Relaxed structures from a DFT study of N on C's site at the perfect screw dislocation in SiC (F-43m)

They can include metastable forms and reference structures, such as a clean host or a free molecule. Learned potentials proposed many of the starting structures, and made any amorphous part.

The defect in the dipole's cell (C287NSi288, charge +1), relaxed in r2SCAN:
576
Lattice="16.3671 -15.1168 1.5399 15.8743 15.1168 -1.5401 0 0 12.3218" pbc="T T T"
Si 23.159 7.864 -0.759
C 10.642 7.19 -0.557
C 21.368 7.26 -0.607
C 19.586 4.761 -0.465
Si 10.643 5.306 -0.515
Si 12.424 7.831 -0.453
Si 19.552 10.423 -0.462
C 14.234 4.711 -0.385
Si 16.008 5.361 -0.387
C 16 7.246 -0.411
Si 17.779 7.893 -0.447
C 12.421 9.717 -0.412
C 17.77 9.78 -0.396
Si 14.259 2.825 -0.281
Si 14.194 10.368 -0.35
C 14.173 12.254 -0.229
Si 15.936 12.912 -0.208
C 10.922 -0.391 0.046
Si 31.334 0.309 0.032
C 15.874 14.799 -0.013
Si 26.026 0.227 0.106
Si 4.42 0.368 0.073
C 19.791 -2.795 0.305
Si 10.877 -2.28 0.294
C 4.372 2.249 0.302
Si 27.697 2.784 0.333
Si 21.565 -2.143 0.359
C 25.904 2.114 0.423
C 9.129 -2.992 0.522
Si 6.146 2.868 0.507
Si 9.097 -4.82 0.598
C 6.143 4.755 0.586
C 23.416 -5.348 0.686
Si 24.077 5.325 0.669
C 24.069 7.214 0.726
C 7.288 -5.369 0.836
Si 7.938 5.336 0.821
C 7.946 7.225 0.782
Si 22.282 2.815 0.868
C 22.289 4.703 0.854
Si 25.214 -4.783 0.958
Si 9.744 7.812 0.951
Si 20.466 7.899 0.968
C 20.463 9.79 1.028
C 25.222 -2.898 1.08
Si 5.421 -2.138 1.147
C 8.268 -0.463 1.121
C 9.803 2.145 1.074
C 11.551 4.685 1.07
Si 13.329 5.328 1.132
Si 18.683 5.384 1.085
C 13.321 7.215 1.104
C 18.681 7.268 1.072
Si 15.099 7.863 1.133
Si 11.528 10.329 1.126
C 3.649 -2.802 1.205
C 20.509 2.239 1.153
Si 11.573 2.797 1.175
C 16.908 4.739 1.158
C 15.089 9.749 1.181
Si 16.864 10.399 1.174
Si 26.99 -2.273 1.281
C 15.162 2.197 1.293
Si 16.925 2.854 1.257
C 16.834 12.285 1.296
Si 20.575 0.376 1.359
C 18.819 -0.286 1.499
Si 9.945 0.266 1.46
Si 15.224 0.311 1.497
C 26.925 -0.387 1.578
C 5.315 -0.258 1.582
C 13.473 -0.348 1.55
Si 1.749 0.34 1.558
Si 28.691 0.279 1.6
Si 13.519 -2.234 1.744
C 15.406 -12.92 1.755
Si 17.176 -12.265 1.777
C 11.756 -2.888 1.85
C 17.097 -2.825 1.763
Si 18.865 -2.171 1.775
C 28.608 2.164 1.823
Si 3.475 2.876 1.845
C 17.156 -10.378 1.881
Si 13.58 -9.792 1.917
Si 18.932 -9.732 1.943
Si 15.351 -7.254 1.919
C 15.342 -5.366 1.881
Si 17.118 -4.716 1.881
C 11.795 -10.443 1.981
C 13.57 -7.904 1.954
C 18.929 -7.843 1.969
C 20.713 -5.313 2.021
Si 11.766 -4.773 1.955
Si 8.181 -2.251 2.008
Si 9.988 -7.291 2.115
Si 20.712 -7.207 2.068
C 9.987 -5.412 2.118
C 22.52 -2.787 2.063
Si 6.996 0.444 2.109
C 7.052 2.308 2.099
Si 25.016 2.783 2.068
C 24.983 4.673 2.148
Si 22.507 -4.701 2.157
Si 23.161 7.868 2.316
Si 6.379 -4.7 2.439
C 23.202 2.205 2.369
C 8.858 4.696 2.434
Si 21.372 5.361 2.44
C 26.12 -5.433 2.51
C 6.386 -2.798 2.539
Si 8.858 2.804 2.496
C 10.64 7.199 2.535
C 21.373 7.249 2.461
Si 24.318 -2.285 2.614
C 19.588 4.748 2.607
Si 10.646 5.311 2.571
Si 12.422 7.832 2.633
Si 17.777 7.889 2.632
Si 19.549 10.417 2.615
Si 19.591 2.869 2.7
C 14.23 4.705 2.695
Si 16.005 5.356 2.692
C 15.999 7.242 2.669
C 12.416 9.718 2.678
C 17.769 9.775 2.684
Si 14.19 10.368 2.737
C 27.892 -2.903 2.794
Si 2.726 -2.175 2.814
C 12.478 2.162 2.777
C 17.83 2.224 2.808
Si 14.25 2.817 2.798
Si 29.651 -2.239 2.879
Si 23.059 0.485 2.882
C 14.165 12.255 2.862
Si 15.93 12.912 2.88
C 21.433 -0.272 3.024
Si 12.53 0.28 3.039
Si 17.884 0.341 3.002
C 10.729 -0.376 3.13
C 29.611 -0.352 3.082
C 2.626 -0.292 3.066
C 16.136 -0.319 3.055
Si 31.356 0.309 3.106
Si 4.362 0.359 3.147
C 15.866 14.798 3.083
Si 26.105 0.266 3.194
C 18.075 -12.89 3.295
Si 14.509 -12.296 3.331
C 14.423 -2.864 3.298
Si 16.184 -2.205 3.264
C 14.481 -10.409 3.434
Si 16.259 -9.759 3.43
C 18.019 -5.336 3.449
Si 14.442 -4.75 3.412
C 19.776 -2.799 3.39
Si 10.834 -2.252 3.373
C 4.37 2.251 3.384
Si 27.709 2.8 3.422
C 19.828 -10.356 3.491
C 16.248 -7.871 3.461
Si 12.673 -7.285 3.511
Si 18.028 -7.226 3.492
C 12.668 -5.401 3.481
Si 19.799 -4.696 3.514
Si 21.55 -2.17 3.472
C 24.423 -0.482 3.523
C 25.931 2.142 3.517
Si 10.899 -9.811 3.564
Si 21.608 -9.727 3.632
C 10.891 -7.93 3.612
C 21.609 -7.844 3.642
C 9.046 -2.823 3.597
Si 6.136 2.924 3.598
Si 9.066 -4.746 3.674
C 6.139 4.785 3.675
Si 24.071 5.334 3.75
Si 23.402 -7.252 3.806
C 23.41 -5.365 3.763
C 24.066 7.22 3.801
C 7.282 -5.355 3.915
C 22.274 4.736 3.947
Si 7.941 5.345 3.904
C 7.944 7.233 3.866
Si 25.222 -4.831 4.019
Si 22.232 2.873 4.037
Si 9.738 7.828 4.046
Si 20.463 7.895 4.042
C 25.251 -2.998 4.113
C 18.68 7.263 4.148
C 20.457 9.781 4.105
Si 5.422 -2.159 4.225
C 9.783 2.118 4.178
C 20.475 2.239 4.248
C 11.546 4.675 4.154
C 16.908 4.734 4.235
Si 13.328 5.323 4.215
Si 18.682 5.38 4.161
C 13.321 7.211 4.186
Si 15.1 7.86 4.214
Si 11.516 10.338 4.216
C 3.648 -2.812 4.284
Si 27.003 -2.288 4.344
Si 11.564 2.781 4.265
Si 16.923 2.85 4.333
C 15.091 9.747 4.262
Si 16.867 10.399 4.254
C 15.161 2.194 4.368
C 16.838 12.286 4.377
Si 20.482 0.361 4.51
C 13.471 -0.353 4.594
C 27.044 -0.396 4.612
C 5.255 -0.292 4.64
C 18.749 -0.291 4.584
Si 15.218 0.307 4.553
Si 6.976 0.417 4.626
Si 9.899 0.241 4.718
Si 1.749 0.34 4.655
Si 28.743 0.278 4.669
C 15.413 -12.92 4.836
C 17.082 -2.831 4.845
Si 13.514 -2.239 4.81
Si 17.18 -12.266 4.857
C 11.751 -2.895 4.906
Si 18.843 -2.175 4.859
C 28.62 2.164 4.901
Si 3.474 2.876 4.93
C 17.156 -10.379 4.961
Si 13.583 -9.787 5
Si 18.932 -9.735 5.024
C 13.57 -7.902 5.037
C 18.925 -7.849 5.049
Si 15.349 -7.255 5.001
C 15.338 -5.368 4.964
Si 11.764 -4.777 5.023
Si 17.112 -4.72 4.963
C 11.802 -10.433 5.066
Si 20.707 -7.218 5.148
C 20.7 -5.33 5.1
C 22.485 -2.832 5.123
Si 9.986 -7.29 5.177
C 9.984 -5.412 5.166
Si 22.488 -4.722 5.232
C 24.384 -0.494 5.189
C 7.041 2.241 5.159
Si 24.969 2.802 5.159
C 24.972 4.691 5.229
Si 8.174 -2.302 5.265
Si 23.158 7.869 5.399
Si 6.37 -4.714 5.525
Si 24.289 -2.323 5.53
C 23.153 2.236 5.506
C 8.85 4.693 5.513
Si 21.356 5.395 5.532
C 21.365 7.268 5.541
C 26.102 -5.407 5.613
C 6.368 -2.826 5.64
C 8.262 -0.472 5.607
Si 8.838 2.798 5.575
C 10.64 7.198 5.613
C 19.58 4.759 5.69
Si 10.642 5.309 5.651
C 16.003 7.243 5.749
Si 12.423 7.833 5.713
Si 17.781 7.89 5.711
Si 19.554 10.421 5.695
Si 19.574 2.881 5.791
C 14.237 4.708 5.776
Si 16.01 5.357 5.772
C 12.417 9.719 5.756
C 17.773 9.777 5.763
Si 14.191 10.367 5.816
C 27.863 -2.895 5.892
Si 2.731 -2.171 5.894
C 12.498 2.164 5.859
C 17.815 2.226 5.894
Si 14.26 2.822 5.879
C 14.164 12.253 5.939
Si 29.629 -2.238 5.971
Si 15.929 12.911 5.958
C 16.096 -0.32 6.139
C 21.334 -0.303 6.061
Si 26.015 0.24 6.09
Si 12.616 0.279 6.117
Si 17.84 0.34 6.086
Si 23.049 0.425 6.081
C 10.922 -0.392 6.206
C 29.578 -0.352 6.192
C 2.655 -0.286 6.155
Si 31.334 0.307 6.205
Si 4.419 0.369 6.237
C 15.864 14.796 6.161
Si 16.169 -2.206 6.345
C 18.074 -12.889 6.379
Si 14.513 -12.294 6.412
C 14.408 -2.861 6.379
C 14.484 -10.409 6.515
Si 16.259 -9.76 6.51
C 16.248 -7.874 6.542
C 18.014 -5.341 6.53
Si 14.434 -4.748 6.493
C 19.757 -2.813 6.467
Si 10.877 -2.28 6.454
Si 21.521 -2.163 6.522
C 4.373 2.25 6.465
Si 27.686 2.785 6.489
C 19.829 -10.355 6.574
Si 10.892 -9.801 6.645
Si 12.668 -7.28 6.592
Si 18.025 -7.229 6.572
C 12.659 -5.394 6.562
Si 19.791 -4.702 6.594
C 25.894 2.12 6.571
Si 21.608 -9.718 6.723
C 10.883 -7.913 6.692
C 21.609 -7.835 6.727
C 9.129 -2.991 6.682
Si 6.147 2.87 6.669
C 6.144 4.759 6.748
C 23.398 -5.344 6.844
Si 9.097 -4.818 6.758
Si 24.067 5.353 6.835
Si 23.402 -7.238 6.89
C 7.944 7.237 6.943
C 24.068 7.234 6.887
C 7.287 -5.366 6.994
C 22.259 4.792 7.032
Si 7.939 5.344 6.983
Si 25.18 -4.737 7.105
Si 22.241 2.94 7.081
Si 9.735 7.843 7.111
Si 20.466 7.906 7.129
C 25.143 -2.813 7.205
C 9.804 2.146 7.236
C 11.553 4.686 7.231
Si 18.683 5.387 7.247
C 18.683 7.27 7.231
C 20.464 9.794 7.187
Si 5.422 -2.138 7.307
C 8.27 -0.462 7.282
C 20.48 2.256 7.322
Si 11.575 2.796 7.337
C 16.91 4.738 7.319
Si 13.332 5.328 7.294
C 13.325 7.215 7.264
Si 15.102 7.861 7.294
C 15.092 9.748 7.34
Si 11.514 10.354 7.284
Si 16.867 10.397 7.334
C 3.651 -2.803 7.365
Si 26.934 -2.247 7.426
Si 16.923 2.853 7.422
C 15.161 2.195 7.456
C 16.836 12.283 7.456
Si 9.947 0.267 7.621
Si 20.439 0.366 7.552
C 26.806 -0.373 7.695
C 5.316 -0.258 7.743
C 13.47 -0.35 7.713
C 18.72 -0.291 7.662
Si 1.743 0.339 7.726
Si 15.217 0.309 7.661
Si 28.622 0.28 7.751
C 15.408 -12.921 7.919
Si 17.176 -12.266 7.94
C 17.078 -2.833 7.925
Si 13.517 -2.235 7.905
Si 18.836 -2.173 7.935
C 17.156 -10.378 8.043
C 15.336 -5.37 8.043
Si 17.11 -4.72 8.043
C 11.755 -2.888 8.011
C 28.593 2.164 7.978
Si 3.474 2.877 8.007
C 11.793 -10.44 8.139
Si 13.578 -9.792 8.077
Si 18.932 -9.732 8.105
C 13.568 -7.905 8.115
C 18.927 -7.844 8.131
Si 15.348 -7.257 8.081
Si 11.766 -4.771 8.117
Si 20.709 -7.206 8.23
C 20.704 -5.315 8.182
C 22.485 -2.789 8.213
Si 8.182 -2.25 8.169
Si 24.978 2.815 8.231
Si 9.988 -7.283 8.277
C 9.988 -5.406 8.279
Si 22.492 -4.69 8.317
Si 6.997 0.445 8.27
C 7.053 2.31 8.261
C 24.983 4.701 8.304
Si 23.038 0.493 8.462
Si 23.162 7.881 8.482
Si 6.381 -4.697 8.6
C 23.162 2.34 8.555
C 8.859 4.7 8.594
Si 21.364 5.402 8.624
C 21.368 7.278 8.633
C 26.098 -5.38 8.668
C 6.388 -2.796 8.699
Si 8.859 2.806 8.656
Si 10.646 5.318 8.727
C 10.639 7.21 8.686
Si 24.246 -2.199 8.787
C 19.585 4.767 8.775
C 16.002 7.242 8.83
Si 12.423 7.84 8.788
Si 17.78 7.89 8.794
C 12.414 9.728 8.828
C 17.772 9.775 8.844
Si 19.552 10.417 8.778
C 27.857 -2.875 8.949
C 12.48 2.162 8.939
Si 19.588 2.888 8.87
C 14.233 4.705 8.857
Si 16.008 5.357 8.855
Si 14.19 10.372 8.891
Si 2.728 -2.177 8.974
Si 29.623 -2.232 9.038
C 17.827 2.231 8.979
Si 14.253 2.817 8.962
C 14.161 12.26 9.012
Si 15.928 12.913 9.035
C 21.388 -0.229 9.096
C 2.626 -0.294 9.228
C 16.122 -0.318 9.23
C 29.547 -0.347 9.246
Si 12.533 0.281 9.203
Si 17.86 0.346 9.178
C 15.857 14.799 9.234
C 10.732 -0.374 9.293
Si 31.32 0.309 9.27
Si 4.363 0.359 9.308
Si 16.18 -2.204 9.43
Si 25.945 0.267 9.377
C 18.073 -12.89 9.459
Si 14.498 -12.3 9.489
C 14.421 -2.863 9.462
C 19.767 -2.79 9.549
Si 10.836 -2.25 9.536
C 24.201 -0.393 9.495
C 4.37 2.251 9.544
C 14.478 -10.411 9.594
Si 16.256 -9.76 9.59
C 16.248 -7.871 9.622
C 12.669 -5.398 9.643
C 18.02 -5.333 9.611
Si 14.441 -4.749 9.575
Si 21.528 -2.112 9.59
Si 27.693 2.796 9.573
C 19.83 -10.354 9.653
Si 10.898 -9.802 9.723
Si 12.674 -7.282 9.672
Si 18.028 -7.223 9.653
Si 19.8 -4.686 9.675
C 25.912 2.154 9.665
Si 21.61 -9.722 9.793
C 10.894 -7.922 9.772
C 21.612 -7.836 9.803
Si 9.069 -4.741 9.837
C 9.048 -2.819 9.759
Si 6.136 2.925 9.759
C 6.14 4.787 9.835
C 23.411 -5.344 9.922
Si 24.071 5.344 9.914
Si 23.405 -7.236 9.967
C 7.947 7.238 10.023
C 24.07 7.228 9.965
C 7.284 -5.346 10.078
Si 22.274 2.895 10.137
C 22.273 4.764 10.122
Si 7.942 5.348 10.063
Si 25.208 -4.767 10.19
Si 9.74 7.833 10.197
Si 20.463 7.901 10.215
C 25.217 -2.897 10.305
C 9.784 2.119 10.338
C 11.546 4.676 10.31
Si 18.684 5.386 10.33
C 13.322 7.214 10.341
C 18.68 7.268 10.315
C 20.457 9.785 10.273
C 3.651 -2.813 10.444
Si 5.424 -2.159 10.385
C 20.5 2.27 10.406
Si 11.564 2.782 10.424
C 16.91 4.739 10.401
Si 13.328 5.325 10.373
Si 15.1 7.862 10.373
C 15.091 9.75 10.418
Si 11.522 10.344 10.369
Si 16.868 10.4 10.413
Si 26.977 -2.256 10.512
C 15.164 2.197 10.534
Si 16.927 2.855 10.501
C 16.839 12.287 10.532
Si 20.517 0.393 10.617
Si 15.222 0.31 10.727
C 13.474 -0.351 10.763
C 26.919 -0.373 10.819
C 5.258 -0.292 10.799
C 18.78 -0.278 10.751
Si 1.744 0.34 10.81
Si 28.67 0.281 10.84
Si 6.977 0.418 10.786
Si 9.899 0.242 10.879
C 15.401 -12.921 10.996
Si 17.173 -12.267 11.017
C 17.091 -2.824 11.009
Si 13.516 -2.236 10.975
Si 18.855 -2.163 11.022
C 17.155 -10.378 11.122
C 15.342 -5.365 11.126
Si 17.117 -4.714 11.125
C 11.753 -2.893 11.069
C 28.604 2.166 11.06
Si 3.473 2.876 11.089
C 11.799 -10.433 11.222
Si 13.58 -9.788 11.159
Si 18.933 -9.732 11.185
C 13.572 -7.901 11.197
C 18.93 -7.842 11.21
Si 15.351 -7.253 11.162
Si 11.766 -4.775 11.185
Si 9.989 -7.286 11.339
Si 20.715 -7.206 11.308
C 9.986 -5.408 11.328
C 20.717 -5.309 11.26
C 22.542 -2.788 11.301
C 7.041 2.241 11.319
Si 25.006 2.793 11.29
Si 22.513 -4.694 11.397
Si 8.175 -2.301 11.427
C 24.983 4.683 11.388
Si 23.228 0.283 11.459
C 23.223 2.161 11.56
Si 6.37 -4.712 11.69
Si 8.838 2.797 11.735
C 8.85 4.691 11.672
Si 21.37 5.379 11.697
C 26.109 -5.4 11.761
C 6.368 -2.824 11.803
Si 24.34 -2.268 11.832
C 8.262 -0.471 11.768
Si 19.593 2.884 11.944
C 27.875 -2.887 12.04
C 12.497 2.166 12.019
Si 2.733 -2.17 12.053
Si 29.637 -2.234 12.122
C 17.832 2.231 12.058
C 21.521 -0.271 12.165
C 2.656 -0.286 12.31
C 16.125 -0.314 12.309
C 29.575 -0.348 12.335
Si 12.615 0.281 12.28
Si 17.881 0.347 12.256
N 24.432 -0.534 12.355
C 18.071 -12.89 12.538
C 14.416 -2.857 12.542
Si 16.181 -2.201 12.509
Si 14.504 -12.296 12.571
C 14.481 -10.409 12.675
C 19.829 -10.354 12.734
Si 16.259 -9.758 12.671
C 16.251 -7.87 12.702
Si 18.031 -7.223 12.733
C 12.662 -5.392 12.724
C 18.026 -5.332 12.69
Si 14.439 -4.745 12.655
Si 10.897 -9.802 12.804
Si 12.671 -7.279 12.752
Si 19.808 -4.69 12.754
Si 21.608 -9.718 12.883
C 10.886 -7.914 12.853
C 21.612 -7.834 12.887
Si 23.406 -7.241 13.05
